Computed values

Task: estimate the r²SCAN result for Ru3Pt2Ni [C2/m].
Answer: V/N 14 Å³ per atom

Q: What does PBEsol+DMFT give for RhO$_{2}$ [R$\bar{3}$m]?
A: The calculated E$_{g}$ is 0.0 eV.

Task: estimate the MS0 result for V$_{2}$Cu$_{3}$ [I4/mmm] (remark: doubtful: the average over energy may be far from the value at the Fermi level itself, and can even change the other way).
Answer: DOS within ~0.2 eV of E$_{F}$ 0.895 states/eV per atom

Q: What does rev-vdW-DF2 give for GeCSi$_{6}$ [Cmm2] (remark: doubtful: it includes the strain energy of another functional's geometry)?
A: The E$_{form}$ is 0.3 eV/atom.

Task: estimate the vdW-DF-C09 result for W$_{4}$NbMo$_{5}$ [P4/mmm] (in the Ta$_{4}$NbMo$_{5}$ lattice) (remark: doubtful).
Answer: DOS within ~0.2 eV of E$_{F}$ 0.623 states/eV per atom

Q: What does r²SCAN give for Pb$_{2}$FeTaO$_{6}$ [P4/mmm] (-1.2% equibiaxial strain in (110)) (remark: not the ground state)?
A: The V/N is 13 Å³ per atom.

Task: estimate the PET-OMat-S (machine-learned potential) result for U$_{2}$Hf [P6/mmm].
Answer: lowest zone-center optical phonon frequency (negative if imaginary) 91.22 cm^-1

Task: estimate the PET-OMat-S (machine-learned potential) result for LaYScGaC [Pmmm].
Answer: V/N 23 Å³ per atom

Q: What does GGA-PBEsol give for CrRh$_{2}$Ge [I4/mmm]?
A: The E$_{form}$ is -0.4 eV/atom.

Q: What does HSE06 give for Sn2TiTe2Se4 [C2/m] (-1% biaxial strain in the (001) plane)?
A: The calculated E$_{g}$ is 0.0 eV.

Task: estimate the LDA result for BaMg$_{2}$AgSi [I4mm].
Answer: V/N 24 Å³ per atom

Q: What does r²SCAN give for V$_{5}$Ge$_{3}$ [P6$_{3}$/mcm] (-1.5% equibiaxial strain in (0001)) (remark: doubtful)?
A: The lattice strain Δd/d$_{0}$ of the (0001) planes is 0.434 %.

Task: estimate the GGA-PBEsol result for Sc2O3 [P-3m1].
Answer: mass density 4.215 g cm⁻³, mean nearest-neighbour (NN) spacing 2.097 angstrom, a 3.362 angstrom, cell parameter along the c axis 5.550 angstrom and shortest Sc–X distance (X any atom) 2.025 angstrom
As measured, Sc2O3 (cubic, Ia-3) has a density of 3.91 g/cm³ (single crystal).

Q: What does r²SCAN give for InGaO$_{3}$ [P6$_{1}$] ([0001] axis strained by -3%, remaining dimensions unchanged) (remark: doubtful)?
A: The directional harmonic mean hole mass ⟨1/m$_{h}$*⟩⁻¹ is 5.008 m_0.

Q: What does GGA-PBEsol give for Fe$_{4}$Ir$_{2}$GaSn [P$\bar{4}$m2]?
A: The aggregate shear-wave velocity V$_{S}$ is 2.093 km s⁻¹ and the Debye temperature derived from elastic moduli is 296.9 K.

Q: What does rev-vdW-DF2 give for ScSeF [C2/m]?
A: The lowest zone-center optical phonon frequency (negative if imaginary) is 86.01 cm^-1.

Q: What does rev-vdW-DF2 give for MgHf$_{4}$N$_{5}$ [Immm] (in the MgTi$_{4}$N$_{5}$ lattice)?
A: The DOS within ~0.2 eV of E$_{F}$ is 0.179 states/eV per atom.

Task: estimate the r²SCAN result for CaSnF6 [Fm-3m].
Answer: mass density 3.008 g cm⁻³, mean nearest-neighbour (NN) spacing 2.009 angstrom, a 8.445 angstrom and mean distance between the tin site and the 6 closest atoms 1.975 angstrom

Task: estimate the WC result for Zn$_{2}$AlNO$_{2}$ [Cmc2$_{1}$] (remark: doubtful: it includes the strain energy of another functional's geometry).
Answer: E$_{form}$ -1.5 eV/atom

Q: What does MACE-MPA-0 (machine-learned potential) give for Pb$_{7}$SnS$_{6}$Se$_{2}$ [P2/m] (remark: without LO-TO splitting)?
A: The maximum zone-center phonon frequency (no LO-TO splitting) is 245 cm^-1.

Q: What does PET-OMat-S (machine-learned potential) give for Ti$_{5}$V$_{2}$ [I4/mmm] (remark: without LO-TO splitting)?
A: The maximum zone-center phonon frequency (no LO-TO splitting) is 246 cm^-1.

Task: estimate the LDA result for VNi2Si3 [Ibam] (remark: doubtful: it includes the strain energy of another functional's geometry).
Answer: E$_{form}$ -0.3 eV/atom

Q: What does vdW-DF3-opt2 give for Zn2PAs3 [Cmc21] (remark: doubtful: it includes the strain energy of another functional's geometry)?
A: The E$_{form}$ is 0.0 eV/atom.

Task: estimate the r²SCAN result for RbAuF$_{4}$ [P4/mmm] (at a pressure of 5 GPa).
Answer: calculated E$_{g}$ 0.0 eV